First-principles data

r2SCAN gives Hf₆IrGa₂ (P6̄2m, no. 189) an optical reflectivity R at 450 nm of 49 %, an optical reflectivity R at 550 nm of 49 %, an optical reflectivity R at 633 nm of 50 % and an optical reflectivity R at 650 nm of 51 %.
r2SCAN gives LaMnNiGe₂ (I4̄m2, no. 119) an optical reflectivity R at 450 nm of 47 %, an optical reflectivity R at 550 nm of 48 %, an optical reflectivity R at 633 nm of 47 % and an optical reflectivity R at 650 nm of 47 %.
r2SCAN predicts that Y₂MgRh₄Ge₃ (P4̄m2, no. 115) has an optical reflectivity R at 450 nm of 53 %, an optical reflectivity R at 550 nm of 50 %, an optical reflectivity R at 633 nm of 49 % and an optical reflectivity R at 650 nm of 51 %.
r2SCAN predicts that LaAg6Al2 (P4/mmm) has an optical reflectivity R at 450 nm of 65 %, an optical reflectivity R at 550 nm of 67 %, an optical reflectivity R at 633 nm of 69 % and an optical reflectivity R at 650 nm of 69 %.
r2SCAN predicts that ordered HfSb₀.₅As₀.₅ (P6₃/mmc, no. 194) has an optical reflectivity R at 450 nm of 44 %, an optical reflectivity R at 550 nm of 44 %, an optical reflectivity R at 633 nm of 45 % and an optical reflectivity R at 650 nm of 45 %.
r2SCAN predicts that Nb₂Pd₉Ga (P4/mmm, no. 123) has an optical reflectivity R at 450 nm of 60 %, an optical reflectivity R at 550 nm of 64 %, an optical reflectivity R at 633 nm of 62 % and an optical reflectivity R at 650 nm of 62 %.
r2SCAN predicts that MgPd₁₄Bi (P4/mmm, no. 123) has an optical reflectivity R at 450 nm of 60 %, an optical reflectivity R at 550 nm of 64 %, an optical reflectivity R at 633 nm of 67 % and an optical reflectivity R at 650 nm of 68 %.
r2SCAN gives YbPdAl (Pnma) an optical reflectivity R at 450 nm of 59 %, an optical reflectivity R at 550 nm of 62 %, an optical reflectivity R at 633 nm of 60 % and an optical reflectivity R at 650 nm of 60 %.
r2SCAN gives LaY₂Cu₆ (P6/mmm, no. 191) an optical reflectivity R at 450 nm of 44 %, an optical reflectivity R at 550 nm of 66 %, an optical reflectivity R at 633 nm of 79 % and an optical reflectivity R at 650 nm of 79 %.
r²SCAN+rVV10 predicts that HoBi (Fm3̄m, no. 225) has an optical reflectivity R at 450 nm of 41 %, an optical reflectivity R at 550 nm of 41 %, an optical reflectivity R at 633 nm of 41 % and an optical reflectivity R at 650 nm of 41 %.
r2SCAN predicts that Sc₆Ni₅Pd (Cmmm, no. 65) has an optical reflectivity R at 450 nm of 36 %, an optical reflectivity R at 550 nm of 33 %, an optical reflectivity R at 633 nm of 41 % and an optical reflectivity R at 650 nm of 44 %.
r2SCAN predicts that V₅Mo₇ (C2/m, no. 12) has an optical reflectivity R at 450 nm of 57 %, an optical reflectivity R at 550 nm of 59 %, an optical reflectivity R at 633 nm of 60 % and an optical reflectivity R at 650 nm of 61 %.
r2SCAN gives Ni₂PdGa₂ (P4/mbm, no. 127) an optical reflectivity R at 450 nm of 43 %, an optical reflectivity R at 550 nm of 43 %, an optical reflectivity R at 633 nm of 50 % and an optical reflectivity R at 650 nm of 52 %.
r2SCAN predicts that La2NiPd3Sb4 (P-4m2) has an optical reflectivity R at 450 nm of 45 %, an optical reflectivity R at 550 nm of 48 %, an optical reflectivity R at 633 nm of 50 % and an optical reflectivity R at 650 nm of 50 %.
r2SCAN gives NbZnGaAl (I4̄m2, no. 119) an optical reflectivity R at 450 nm of 45 %, an optical reflectivity R at 550 nm of 44 %, an optical reflectivity R at 633 nm of 46 % and an optical reflectivity R at 650 nm of 46 %.
r2SCAN predicts that Sc2SnS (R3m) has an optical reflectivity R at 450 nm of 46 %, an optical reflectivity R at 550 nm of 56 %, an optical reflectivity R at 633 nm of 56 % and an optical reflectivity R at 650 nm of 56 %.
r2SCAN predicts that AgAuZn₁₄ (Amm2, no. 38) has an optical reflectivity R at 450 nm of 85 %, an optical reflectivity R at 550 nm of 81 %, an optical reflectivity R at 633 nm of 80 % and an optical reflectivity R at 650 nm of 80 %.
r2SCAN predicts that Y₂CoRhAl₄ (Amm2, no. 38) has an optical reflectivity R at 450 nm of 52 %, an optical reflectivity R at 550 nm of 52 %, an optical reflectivity R at 633 nm of 53 % and an optical reflectivity R at 650 nm of 54 %.
r2SCAN gives RhGaAl (I4mm, no. 107) an optical reflectivity R at 450 nm of 44 %, an optical reflectivity R at 550 nm of 43 %, an optical reflectivity R at 633 nm of 40 % and an optical reflectivity R at 650 nm of 39 %.
r2SCAN predicts that CaAg₂Au₁₀ (Fmmm, no. 69) has an optical reflectivity R at 450 nm of 47 %, an optical reflectivity R at 550 nm of 65 %, an optical reflectivity R at 633 nm of 77 % and an optical reflectivity R at 650 nm of 78 %.
r2SCAN predicts that HfTa₂Sb (Cmcm, no. 63) has an optical reflectivity R at 450 nm of 45 %, an optical reflectivity R at 550 nm of 48 %, an optical reflectivity R at 633 nm of 52 % and an optical reflectivity R at 650 nm of 53 %.
r2SCAN gives LaMgAg4Zn2 (R-3m) an optical reflectivity R at 450 nm of 56 %, an optical reflectivity R at 550 nm of 70 %, an optical reflectivity R at 633 nm of 74 % and an optical reflectivity R at 650 nm of 75 %.
r2SCAN gives Ni₄BP (C2/c, no. 15) an optical reflectivity R at 450 nm of 46 %, an optical reflectivity R at 550 nm of 52 %, an optical reflectivity R at 633 nm of 55 % and an optical reflectivity R at 650 nm of 55 %.
r2SCAN predicts that La₂Pd₃Ga₅ (Ibam, no. 72) has an optical reflectivity R at 450 nm of 45 %, an optical reflectivity R at 550 nm of 48 %, an optical reflectivity R at 633 nm of 53 % and an optical reflectivity R at 650 nm of 55 %.
r2SCAN predicts that La₂MgRh₃Ge₄ (P4̄m2, no. 115) has an optical reflectivity R at 450 nm of 40 %, an optical reflectivity R at 550 nm of 42 %, an optical reflectivity R at 633 nm of 51 % and an optical reflectivity R at 650 nm of 53 %.
r2SCAN predicts that SmPd₂As₂ (I4/mmm, no. 139) has an optical reflectivity R at 450 nm of 45 %, an optical reflectivity R at 550 nm of 47 %, an optical reflectivity R at 633 nm of 51 % and an optical reflectivity R at 650 nm of 51 %.
r2SCAN gives HfNb₆Mo₂ (C2/m, no. 12) an optical reflectivity R at 450 nm of 56 %, an optical reflectivity R at 550 nm of 56 %, an optical reflectivity R at 633 nm of 58 % and an optical reflectivity R at 650 nm of 59 %.
r2SCAN predicts that La₆Mg₅Sb (Cmmm, no. 65) has an optical reflectivity R at 450 nm of 50 %, an optical reflectivity R at 550 nm of 59 %, an optical reflectivity R at 633 nm of 62 % and an optical reflectivity R at 650 nm of 62 %.
r2SCAN gives ordered Ta₁.₅Nb₁.₅Ru (Immm, no. 71) an optical reflectivity R at 450 nm of 55 %, an optical reflectivity R at 550 nm of 57 %, an optical reflectivity R at 633 nm of 59 % and an optical reflectivity R at 650 nm of 60 %.
r2SCAN gives Ba₃Pt₄Zn₄ (I4̄3m, no. 217) an optical reflectivity R at 450 nm of 48 %, an optical reflectivity R at 550 nm of 53 %, an optical reflectivity R at 633 nm of 45 % and an optical reflectivity R at 650 nm of 43 %.
r2SCAN predicts that ZrNi₂Ga₅ (I4/mmm, no. 139) has an optical reflectivity R at 450 nm of 52 %, an optical reflectivity R at 550 nm of 54 %, an optical reflectivity R at 633 nm of 57 % and an optical reflectivity R at 650 nm of 58 %.
r2SCAN predicts that La₄Mg₃Ir₂ (P2/m, no. 10) has an optical reflectivity R at 450 nm of 48 %, an optical reflectivity R at 550 nm of 56 %, an optical reflectivity R at 633 nm of 56 % and an optical reflectivity R at 650 nm of 56 %.